Simulation summary

| Compound | Space group | Method | Superconducting T$_c$ within the isotropic approximation to Eliashberg theory [K] |
|---|---|---|---|
| LiLu$_2$Te$_3$ | #71 | isotropic Eliashberg theory in PBEsol | 0.0 |